wurtzite GaN containing 16.7 at.% yttrium relative to total cations, zero external stress, random alloy modelled by one Ga40Y8N48 SQS by r2SCAN+rVV10 (remark: not checked against measurements) => static permittivity perpendicular to c (at fixed strain) 10.64, static permittivity along c (at fixed strain) 12.55
wurtzite GaN co-doped with Li (4.17% of cation sites) and Ti (8.33% of cation sites), zero external stress, random alloy modelled by one Ga42Ti4Li2N48 SQS by PBEsol (remark: not checked against measurements) => static permittivity perpendicular to c (at fixed strain) 10.98, static permittivity along c (at fixed strain) 12.36
wurtzite GaN co-doped with Mg (16.7% of cation sites) and Zr (16.7% of cation sites), zero external stress, random alloy modelled by one Ga32Mg8Zr8N48 SQS by PBEsol (remark: not checked against measurements) => static permittivity perpendicular to c (at fixed strain) 11.37, static permittivity along c (at fixed strain) 14.30
wurtzite Al0.67Sc0.33N with Be on 8.33% of the cation sites and O on 8.33% of the anion sites, zero external stress, random alloy modelled by one Al28Sc16Be4N44O4 SQS by LDA => static permittivity perpendicular to c (at fixed strain) 11.39, static permittivity along c (at fixed strain) 18.65
wurtzite GaN co-doped with Zn (25% of cation sites) and Hf (25% of cation sites), zero external stress, random alloy modelled by one Ga24Zn12Hf12N48 SQS by LDA (remark: not checked against measurements) => static permittivity perpendicular to c (at fixed strain) 11.54, static permittivity along c (at fixed strain) 16.89
wurtzite AlN co-doped with Mg (16.7% of cation sites) and Ti (16.7% of cation sites), (0001) layer biaxially strained by -2%, one Al32Mg8Ti8N48 quasirandom cell, no configurational averaging by LDA (remark: not checked against measurements) => static permittivity perpendicular to c (at fixed strain) 9.54, static permittivity along c (at fixed strain) 11.47
wurtzite ZnO alloyed with Mg at 50% of cation sites, where Mg-containing and Mg-free basal cation planes alternate, no external stress, supercell composition Zn24Mg24O48 by HSE06 (remark: not checked against measurements) => static permittivity perpendicular to c (at fixed strain) 6.74, static permittivity along c (at fixed strain) 7.39
wurtzite AlN co-doped with Be (4.17% of cation sites) and Zr (4.17% of cation sites), zero external stress, random alloy modelled by one Al44Be2Zr2N48 SQS by r²SCAN => static permittivity perpendicular to c (at fixed strain) 8.36, static permittivity along c (at fixed strain) 10.09
wurtzite AlN co-doped with Mg (33.3% of cation sites) and Ta (16.7% of cation sites), zero external stress, random alloy modelled by one Al24Mg16Ta8N48 SQS by r2SCAN+rVV10 => static permittivity perpendicular to c (at fixed strain) 9.18, static permittivity along c (at fixed strain) 13.02
wz-AlN with Si and compensating vacancies on 6.25% and 2.08% of the cation lattice sites, respectively, (0001) layer biaxially strained by 0%, one Al44Si3N48 quasirandom cell, no configurational averaging by LDA (remark: not checked against measurements) => static permittivity perpendicular to c (at fixed strain) 8.25, static permittivity along c (at fixed strain) 9.75
wurtzite GaN co-doped with Sr (12.5% of cation sites) and Ge (12.5% of cation sites), zero external stress, random alloy modelled by one Ga36Sr6Ge6N48 SQS by r²SCAN (remark: not checked against measurements) => static permittivity perpendicular to c (at fixed strain) 11.20, static permittivity along c (at fixed strain) 11.96
wurtzite Al0.75Sc0.25N containing 12.5 at.% boron relative to total cations, zero external stress, random alloy modelled by one Al30Sc12B6N48 SQS by HSE06 => static permittivity perpendicular to c (at fixed strain) 10.34, static permittivity along c (at fixed strain) 13.82
wurtzite AlN co-doped with Ca (12.5% of cation sites) and Sn (12.5% of cation sites), zero external stress, random alloy modelled by one Al36Ca6Sn6N48 SQS by PBEsol => static permittivity perpendicular to c (at fixed strain) 9.72, static permittivity along c (at fixed strain) 11.35
wurtzite Al0.75Sc0.25N with Mg on 2.08% of the cation sites and O on 2.08% of the anion sites, zero external stress, random alloy modelled by one Al35Sc12MgN47O SQS by HSE06 => static permittivity perpendicular to c (at fixed strain) 8.89, static permittivity along c (at fixed strain) 11.91
wurtzite AlN co-doped with Ca (33.3% of cation sites) and Ta (16.7% of cation sites), zero external stress, random alloy modelled by one Al24Ca16Ta8N48 SQS by r2SCAN+rVV10 => static permittivity perpendicular to c (at fixed strain) 11.97, static permittivity along c (at fixed strain) 13.16
wurtzite Al0.83Sc0.17N containing 16.7 at.% yttrium relative to total cations, zero external stress, random alloy modelled by one Al32Sc8Y8N48 SQS by r2SCAN+rVV10 => static permittivity perpendicular to c (at fixed strain) 10.02, static permittivity along c (at fixed strain) 12.98